Simulation summary

crystal & symmetry & system & theory & remark & result \\
\hline
PtAl & P213 & free-standing 1.46 nm thick (100) film, 12 atomic layers, both faces Al/Pt-terminated and cut 0.92 Å above the next Al/Pt layer & PBEsol on rescaled r2SCAN geometries & not checked against measurements & excess energy over the bulk crystal (0 K) 0.204 eV/atom; excess energy per nominal surface area (0 K) 1.66 J/m² \\
Sn in place of one Ir atom 0.3 Å below the Al/Ir-terminated IrAl(110) surface & - & - & rev-vdW-DF2 & - & height of Sn above the clean surface's top atoms 0.53 Å; displacement of Sn from the lattice site 0.78 Å; distance from Sn to the nearest Ir 2.68 Å; distance from Sn to the nearest Al 2.97 Å; Bader charge of Sn 0.28 e; largest displacement of a host atom 0.43 Å \\
O vacancy near the amorphous ZrO2/amorphous SiO2 interface & - & 5.6 Å from interface 1 in a-ZrO2, coordinated by 3 Zr & HSE06 & one site in one model; a lower structure may be missing; this method missed its lab check & effective correlation energy U (charge +1) 0.43 eV \\
OH-terminated amorphous SiO2 (4.1 OH nm⁻²) & - & reaction [C2H3O2]* + TiCl4 → Cl* + [C2H3O2]TiCl3 at a full inhibitor layer of acetic acid (bound by AcOH + OH* → C2H3O2* + H2O; 3.4 per nm²), less one molecule per cell,, in-plane cell area 1.45 nm² & r2SCAN+rVV10 & an unconfirmed saddle; one patch of a glass that a learned potential made; the slab has a lower form & reacting Ti-O distance at the transition state 2.43 Å; reacting Cl-Si distance at the transition state 2.47 Å; reacting Ti-Cl distance at the transition state 2.40 Å; reacting O-Si distance at the transition state 1.82 Å \\
amorphous InGaZnO4 of low density (5.53 g/cm³) & - & O atom (bonded to 3 In and 1 Ga; 3.15 Å from the defect) at interstitial H (charge -1; as a hydroxyl; nearest metals Ga at 2.4 Å, In at 2.8 Å, In at 2.8 Å, Ga at 2.9 Å and Zn at 2.9 Å) & LAK on r2SCAN geometries & such values missed their lab check; a learned potential made the glass; it may ionize in a larger cell; metals trap two of the electrons, and in HSE06 such forms are almost never as stable as charge +1; includes a lasting rearrangement of the glass & quadrupole coupling C_Q of ¹⁷O 2.39 MHz \\
Sb_Al in Al3Ta(110) (Al termination, depth 5.3 Å) & - & - & rev-vdW-DF2 & - & height of Sb above the clean surface's top atoms -5.28 Å; displacement of Sb from the lattice site 0.06 Å; distance from Sb to the nearest Al 2.79 Å; distance from Sb to the nearest Ta 2.86 Å; Bader charge of Sb -1.18 e; largest displacement of a host atom 0.17 Å \\
bare m-ZrO2(-111) surface & - & ordered monolayer of the carboxylic acid C9H18O2 (R-COOH → RCOO* + H*, R = octyl, H* on a surface anion), coverage 2.25 molecules nm⁻², 1 per surface cell & optB88-vdW on rev-vdW-DF2 geometries & this kind of calculation missed its lab check; such changes were mostly too negative & change in work function on coating (the step in the vacuum level, with no band bending) -1.14 eV \\
aminated monoclinic HfO2 (001), bearing 3.8 bridging NH2 per nm² and 3.8 bridging OH per nm² & - & etch step *Hf + *OH + HBr(g) → *Hf-Br + H2O(g) (HBr turning OH into H2O), 1.06 nm² slab cell & transition-state theory on RPBE//r2SCAN+rVV10 & not checked against measurements; a lower path may exist; the products lie above the transition state; the surface is metastable, as it has a lower form & log10 of the rate of crossing the barrier in s⁻¹ (from the gas at 1 Torr, per free site, 25 °C) -3.6; log10 of the rate of crossing the barrier in s⁻¹ (from the gas at 1 Torr, per free site, 250 °C) -1.0; log10 of the rate of crossing the barrier in s⁻¹ (from the gas at 1 Torr, per free site, 600 °C) 0.4 \\
self-trapped holes (a peroxide at charge +2) in amorphous In-Ga oxide (In:Ga = 1:5) & - & on atoms within a few Å of an O site at the top of the valence band, originally bonded to Ga at 1.77 Å, Ga at 1.81 Å, Fermi level at the conduction band minimum, against the perfect film & HISS & a learned potential made the glass; not checked against measurements, and a related check on crystals missed; one site in one model & formation energy (charge +2) 4.91 eV \\
GaN(0001) with 3/4 ML OH and 1/4 ML H2O on the top-layer Ga atoms & - & (dimethylamino)trimethylsilane adsorbed, in-plane cell area 1.05 nm² & optB88-vdW//r2SCAN+rVV10 & not checked against measurements; the polar slab has an unscreened field; the slab has a lower form & molecular adsorption energy (negative if bound) -0.78 eV \\
cubic ruthenium aluminide (RuAl) & Pm-3m & (301) face, unreconstructed, vicinal to Al-ended (100), second lowest-energy edge termination in PBEsol at midway chemical potentials, whose least coordinated atom is Al with 8 neighbours, with 0.5 fewer Al atoms per period than the crystal and its terraces would have & PBEsol & not checked against measurements & work function 4.05 eV \\
gas-phase ion-pair formation e⁻ + NEtMe → MeN=CH2⁺ + CH3⁻ + e⁻ & - & parent molecule: ethylmethylaminyl radical & ωB97M-V//ωB97X-D3(BJ) & not checked against measurements & thermochemical threshold energy at 0 K 9.97 eV \\
vacancy-compensated Ca-doped Pca2₁ HfO2, Ca on 6.25% of cation sites and vacancies on 3.12% of O sites & - & (111) epitaxial film, +2% biaxial strain, alloy modeled by one Hf30Ca2O62 SQS & LDA & not checked against measurements & lattice constant a 5.219 Å; lattice constant b 5.023 Å; lattice constant c 5.070 Å \\
O-deficient perovskite CaTiO3 with 1 O-site vacancy and 2 O-site N per 8 f.u. & - & stress-free P1 cell, most stable ordering found, pseudocubic frame with a ≤ b ≤ c & PBEsol on r2SCAN+rVV10 geometries & this method missed its lab check & optical permittivity along a 6.17; optical permittivity along b 6.42; optical permittivity along c 6.19 \\
the gas-phase reaction MoO2Br2 + SiF(OSiH3)3 → MoO2BrF + SiBr(OSiH3)3 & - & second reactant: a molecular model of a fluoride; surface modeled: silica & PW6B95-D3(BJ)//ωB97X-D3(BJ) & not checked against measurements & activation enthalpy at 298 K (from separated reactants, singlet path) 96.8 kJ/mol \\
rhombohedral lithium tantalate (LiTaO3) & R3c & LiNbO3 structure, under uniaxial tensile stress along [10-1-1] & r2SCAN & on a k-mesh that may miss the band edges & computed band gap (at 8.8% tensile strain) 4.20 eV; computed band gap (at 10% tensile strain) 4.20 eV; computed band gap (at 12.5% tensile strain) 4.17 eV \\
second transition state in the aqueous cleavage of the Hf-O bond of Hf(OH)3-OSi(OH)3 (a cluster model of a silicate of Hf) by HF2⁻ & - & 3 further explicit waters, etchant at 1 mol/L, a path on which the metal first binds the new group; at this point: Hf-F forms & ωB97M-V/SMD//B3LYP-D4 & - & Hf-O Wiberg bond order (bond to the leaving group) 0.74; intrinsic atomic orbital charge on the central Hf 1.83 e; intrinsic atomic orbital charge on the leaving O -0.98 e; Hf-F Wiberg bond order (forming bond) 0.07 \\
gaseous WSF & - & name: fluorosulfidotungsten & ωB97M-V//ωB97X-D3(BJ) & - & ground-state spin multiplicity 4 \\
Ir(111), with a quarter layer of O in fcc hollows (2×2) & - & C atom (in C4H10AlO; bonded to H, O and 2 C) of reacted AlMe2(OiPr) (split into C4H10AlO (on Ir and O) and CH3 (on O)), coverage 0.98 per nm² & PBEsol ΔSCF on r2SCAN+rVV10 geometries & not checked against measurements; other products may be lower & core-level C 1s binding-energy shift (relative to C bonded to H, O and 2 C in gaseous AlMe2(OiPr), after adding the adsorbate-free surface's work function) -0.26 eV \\
adsorbed oxygen atom on a ruthenium (0001) surface already bearing 1.9 acetylacetonate groups per square nanometer & - & 1.59 nm² cell, acac: acetylacetonate & r2SCAN+rVV10//rev-vdW-DF2 & the same calculation in rev-vdW-DF2 missed its lab check on clean surfaces & formation energy (against H2O(g) and H2(g)) -0.52 eV \\
SrTiO3/CaZrO3 superlattice (perovskite structure, (111) orientation) & - & 3 and 1 cation planes in turn, stress-free, space group R3 & r2SCAN+rVV10 & not checked against measurements & effective coordination number of Ca 6.2; largest displacement of Ca from its ideal site 0.40 Å; mean bond length of Ti 1.952 Å; shortest bond of Ti 1.880 Å; effective coordination number of Ti 5.8; largest displacement of Ti from its ideal site 0.13 Å \\
substitutional F at the O site in amorphous In2O3 & - & O site with original O–In bond lengths of 2.10, 2.18, 2.21 and 2.22 Å, E_F at the CBM, referenced to ½F2 and ½O2 & HSE06 & a learned potential made the glass; not checked against measurements; one site in one model; in a larger cell the conduction band may take its electrons; includes a lasting rearrangement of the glass & formation energy (charge -1) 0.75 eV \\
dissociation of adsorbed CN into C* and N* on Mo(321) & - & - & rev-vdW-DF2 & - & C-N distance in the transition state (breaking bond) 2.05 Å; magnitude of the transition state's imaginary frequency (rigid slab) 318 cm-1; net Bader charge on the adsorbate in the transition state -1.95 e; zero-point correction to the forward barrier -0.05 eV \\
amorphous oxide with a metal composition of In:Ga:Zn = 3:1:2 & - & 96 O atoms, no defects, quench #5 & HSE06 on r2SCAN geometries & such values missed their lab check; a learned potential made the glass & mean size of the quadrupole coupling C_Q of ¹⁷O (over all) 3.65 MHz; mean size of the quadrupole coupling C_Q of ¹⁷O (over the 45 bonded to 3 metals) 4.94 MHz; mean size of the quadrupole coupling C_Q of ¹⁷O (over the 51 bonded to 4 metals) 2.51 MHz \\
gaseous thd & - & name: the neutral radical of the 2,2,6,6-tetramethyl-3,5-heptanedionato ligand & ωB97X-D3(BJ) & - & least positive Hirshfeld charge on one CH3 group 0.01 e; most positive Hirshfeld charge on one CH3 group 0.02 e; least positive Hirshfeld charge on one C atom that bears no H -0.01 e; most positive Hirshfeld charge on one C atom that bears no H 0.15 e; least positive Hirshfeld charge on one O atom -0.23 e; most positive Hirshfeld charge on one O atom -0.22 e \\
gaseous Hf(NH2)2 & - & name: diamidohafnium & PBE0-D3(BJ)//ωB97X-D3(BJ) & not checked against measurements; more diffuse functions might bind the anion more & anion vertical detachment energy 0.35 eV \\
the reaction Rh(hfac)* → Rh* + hfac* on Rh(111) & - & hfac: hexafluoroacetylacetonate & RPBE//rev-vdW-DF2 & this method puts whole depositions too far uphill & reaction energy (each species adsorbed separately) 0.21 eV \\
the aqueous equilibrium [MoO2(O2)(OH)]⁻ + H2O2 ⇌ [MoO(O2)2(OH)(H2O)]⁻ & - & ligand, in any protonation state: peroxide & PBE0-D3(BJ)/SMD//B3LYP-D4 with 12 explicit outer waters & not checked against measurements, and ωB97M-V/SMD's mean absolute error on binding constants is 1.8 log units & log10 of the equilibrium constant at 25 °C 2.4 \\
gaseous NbCl2 & - & name: niobium dichloride & ωB97M-V without VV10//ωB97X-D3(BJ) & not checked against measurements & mean static electronic polarizability 11.2 Å³ \\
Ge(100)-(2×1), with one SH and one H on each dimer, and every SH on the same side of the row & - & recoil ejection of SH from the surface, one run with SH recoiling as a unit at an initial 3.325 eV along the outward normal, bound to the surface by 1 S–Ge bond, its S starting 0.23 Å below the uppermost atom, 1.28 nm² supercell at 0 K & r2SCAN molecular dynamics & - & largest displacement in the slab (as the SH comes clear) 0.54 Å \\
gaseous Cd(OH) & - & name: hydroxocadmium & PBE0-D3(BJ)//ωB97X-D3(BJ) & not checked against measurements & vertical ionization energy 8.42 eV; adiabatic ionization energy 8.37 eV; vertical electron affinity 1.54 eV; adiabatic electron affinity 1.66 eV; anion vertical detachment energy 1.77 eV \\
vacancy-compensated Zn-doped wurtzite AlN (Zn on 18.8% of cation sites, vacancies on 6.25% of N sites) & - & cell relaxed to zero stress, single Al39Zn9N45 SQS, lowest-energy polarization inversion path found with no imposed uniformity, 48 f.u. & PBEsol & not checked against measurements & switching barrier 74.8 meV per formula unit \\